Within rev-vdW-DF2, the atomic S adsorbate on the W(100) slab (sulfur coverage of 1.2 nm⁻², most stable position) is found to have a frozen-host frequency of the lowest-lying of the three vibrational modes of the sulfur atom of 200 cm-1, a vibrational wavenumber of S in the frozen host (intermediate mode of three) of 205 cm-1 and a S vib. freq. (fixed host, max. of 3 modes) of 250 cm-1.